First-principles data

Si–Si bond cleavage by aqueous F⁻ at the (100)-like SiHF-Si edge site of the H-terminated Si10 cage cluster, 3 additional explicit H₂O, etchant at 1 mol L⁻¹, associative reaction path; PBE0-D3(BJ)/SMD//B3LYP-D4 (remark: this method missed its lab check); ΔG(separated reactants → product complex) at 25 °C -46.4 kJ mol⁻¹
Ge–Si oxidation by H2O2(aq) in SiGe modeled as the Ge(SiH3)(OH)2-SiH3 cluster, 3 additional explicit water molecules, 1 M etchant, stepwise oxidation; PBE0-D3(BJ)/SMD//B3LYP-D4 (remark: this method missed its lab check); ΔG(separated reactants → product complex) at 25 °C -425.3 kJ mol⁻¹
Si-Ge bond rupture by the HF2⁻ anion in aqueous media for the native-oxide-capped SiGe cluster model Si(OSiH3)2(GeH3)-GeH3, 3 additional explicit H₂O, etchant at 1 mol L⁻¹, associative reaction path; ωB97M-V/SMD//B3LYP-D4 (remark: this method missed its lab check); ΔG(separated reactants → product complex) at 25 °C -106.0 kJ mol⁻¹
OH⁻-induced Si–Si cleavage of SiH2(OH)-SiH2OH in water (cluster model for Si), 3 additional explicit H₂O, etchant at 1 mol L⁻¹, associative reaction path; ωB97M-V/C-PCM//B3LYP-D4 (remark: this method missed its lab check); ΔG(separated reactants → product complex) at 25 °C -154.8 kJ mol⁻¹
the aqueous cleavage of the Si-N bond of Si(NH2)2(OH)-NH2 (a cluster model of silicon nitride) by OH⁻, 3 further explicit waters, etchant at 1 mol/L, associative path; LC-ωPBE-D3(BJ)/SMD//B3LYP-D4 (remark: this method missed its lab check); ΔG(separated reactants → product complex) at 25 °C -36.8 kJ mol⁻¹
the aqueous cleavage of the Si-O bond of Si(OH)F2-OH by acid hydrolysis with H3O⁺, 3 further explicit waters, etchant at 1 mol/L, associative path; LC-ωPBE-D3(BJ)/SMD//B3LYP-D4 (remark: this method missed its lab check; probably too high, as the hydronium must stay beside the bond); ΔG(separated reactants → product complex) at 25 °C 32.3 kJ mol⁻¹
aqueous cleavage of the Si-N bond of Si(NH2)3-NH2 (a cluster model of silicon nitride) by HO2⁻ (keeping its O-O bond), 3 additional explicit H₂O, etchant at 1 mol L⁻¹, associative reaction path; PBE0-D3(BJ)/SMD//B3LYP-D4 (remark: this method missed its lab check); ΔG(separated reactants → product complex) at 25 °C -29.6 kJ mol⁻¹
aqueous B-N scission with HF as the etching species (B(OH)2-NHSiH3 cluster for SiBN), 3 additional explicit H₂O, etchant at 1 mol L⁻¹, associative reaction path; PBE0-D3(BJ)/SMD//B3LYP-D4 (remark: this method missed its lab check); ΔG(separated reactants → product complex) at 25 °C -0.7 kJ mol⁻¹
Sn(OH)3-OSn(OH)3 + HF2⁻ + NH4⁺ reaction (aqueous, Sn-O cleavage, SnO2 cluster model), extra explicit H2O: 3, etchant: 1 mol/L, preassociated, pathway: metal binds incoming ligand first; ωB97M-V/C-PCM//B3LYP-D4 (remark: this method missed its lab check; includes the metal's uptake of water; the metal may hold too few waters; forms with a further bridge, which can be much lower, were left out); ΔG(separated reactants → product complex) at 25 °C -111.4 kJ mol⁻¹
the aqueous cleavage of the Si-Si bond of SiH(SiH3)2-SiH3 (a cluster model of silicon) by water (helped by F⁻), 3 further explicit waters, etchant at 1 mol/L, associative path; r2SCAN-D4/SMD//B3LYP-D4 (remark: this method missed its lab check); ΔG(separated reactants → product complex) at 25 °C -21.1 kJ mol⁻¹
aqueous cleavage of the Si-O bond of Si(OH)2-O in the ring Si(OH)2O(SiH2O)4 (a cluster model of SiO2) by acid hydrolysis with H3O⁺, 3 additional explicit H₂O, etchant at 1 mol L⁻¹, associative reaction path; r2SCAN-D4/SMD//B3LYP-D4 (remark: this method missed its lab check; probably too high, as the hydronium must stay beside the bond); ΔG(separated reactants → product complex) at 25 °C 46.7 kJ mol⁻¹
HF2⁻-induced Si–C bond scission in SiF3–CH3 (low-k OSG cluster model) in aqueous solution, 4 additional explicit H₂O, etchant at 1 mol L⁻¹, associative reaction path; LC-ωPBE-D3(BJ)/SMD//B3LYP-D4 (remark: this method missed its lab check); ΔG(separated reactants → product complex) at 25 °C -120.6 kJ mol⁻¹
Si(NH2)3-NH2 + 2 HF reaction in water (Si–N cleavage, silicon nitride cluster model), associative reaction path, 1 M etchant as a preformed complex, 3 added explicit waters; ωB97M-V/SMD//B3LYP-D4 (remark: this method missed its lab check); ΔG(separated reactants → product complex) at 25 °C -119.2 kJ mol⁻¹
aqueous Si-Si bond oxidation reaction SiH2(OH)-SiH3 + H2O2 (cluster model of silicon), 3 additional explicit water molecules, 1 M etchant, stepwise oxidation; r2SCAN-D4/SMD//B3LYP-D4 (remark: this method missed its lab check); ΔG(separated reactants → product complex) at 25 °C -513.1 kJ mol⁻¹
aqueous cleavage of the Ge-Ge bond of Ge(GeH3)(OH)2-GeH3 (a cluster model of germanium) by HF with HCl, associative reaction path, 1 M etchant as a preformed complex, 3 added explicit waters; LC-ωPBE-D3(BJ)/SMD//B3LYP-D4 (remark: this method missed its lab check); ΔG(separated reactants → product complex) at 25 °C -6.7 kJ mol⁻¹
the aqueous cleavage of the In-P bond of In(OH)2(H2O)-PH2 (a cluster model of InP) by HF2⁻, 3 further explicit waters, etchant at 1 mol/L, a path on which the metal first binds the new group; r2SCAN-D4/SMD//B3LYP-D4 (remark: this method missed its lab check; includes the metal's uptake of water; the metal may hold too few waters); ΔG(separated reactants → product complex) at 25 °C -9.1 kJ mol⁻¹
aqueous cleavage of the Ge-Ge bond of Ge(GeH3)(OH)2-GeH3 (a cluster model of germanium) by F⁻ with NH4⁺, associative reaction path, 1 M etchant as a preformed complex, 3 added explicit waters; LC-ωPBE-D3(BJ)/SMD//B3LYP-D4 (remark: this method missed its lab check); ΔG(separated reactants → product complex) at 25 °C 34.2 kJ mol⁻¹
the aqueous cleavage of the Si-N bond of Si(NH2)3-NH2 (a cluster model of silicon nitride) by F⁻, 3 further explicit waters, etchant at 1 mol/L, associative path; DLPNO-CCSD(T)/CBS//B3LYP-D4 plus ωB97M-V/SMD solvation (remark: this method missed its lab check); ΔG(separated reactants → product complex) at 25 °C 2.2 kJ mol⁻¹
rupture of the Si–N linkage upon H2PO4⁻ attack on Si(OH)3–N(SiH3)2 (a molecular model of silicon nitride) in aqueous media, 3 additional explicit H₂O, etchant at 1 mol L⁻¹, associative reaction path; ωB97M-V/SMD//B3LYP-D4 (remark: this method missed its lab check); ΔG(separated reactants → product complex) at 25 °C -16.6 kJ mol⁻¹
aqueous cleavage of the Hf-O bond of Hf(OH)3-OTi(OH)3 (a cluster model of doped or mixed HfO2) by F⁻, 3 extra explicit H2O, [etchant] = 1 M, incoming ligand coordinates to the metal first; PBE0-D3(BJ)/SMD//B3LYP-D4 (remark: this method missed its lab check; includes the metal's uptake of water; the metal may hold too few waters; forms with a further bridge, which can be much lower, were left out); ΔG(separated reactants → product complex) at 25 °C -30.0 kJ mol⁻¹
the aqueous cleavage of the Si-P bond of SiH2(OH)-PH2 (a cluster model of phosphorus-doped silicon) by F⁻, 3 further explicit waters, etchant at 1 mol/L, associative path; LC-ωPBE-D3(BJ)/SMD//B3LYP-D4 (remark: this method missed its lab check); ΔG(separated reactants → product complex) at 25 °C -27.1 kJ mol⁻¹
reaction of the F⁻ anion with Ge(SiH3)(OH)2–SiH3 (model compound for SiGe) that cleaves the Ge–Si linkage in water, no further explicit waters, etchant at 1 mol/L, associative path; LC-ωPBE-D3(BJ)/SMD//B3LYP-D4 (remark: this method missed its lab check; with so few waters the separated reactants lie too high, so the etchant seems too reactive); ΔG(separated reactants → product complex) at 25 °C -20.2 kJ mol⁻¹
Ge–H bond scission in Ge(OH)3-H by F⁻(aq), 3 additional explicit H₂O, etchant at 1 mol L⁻¹, associative reaction path; ωB97M-V/C-PCM//B3LYP-D4 (remark: this method missed its lab check); ΔG(separated reactants → product complex) at 25 °C -19.1 kJ mol⁻¹
wet-etch step in which aqueous HF2⁻ breaks the Si-O bond of the SiO2 cluster model Si(OSiH3)2(OH)-OSiH3, 3 additional explicit H₂O, etchant at 1 mol L⁻¹, associative reaction path; r2SCAN-D4/SMD//B3LYP-D4 (remark: this method missed its lab check); ΔG(separated reactants → product complex) at 25 °C 16.1 kJ mol⁻¹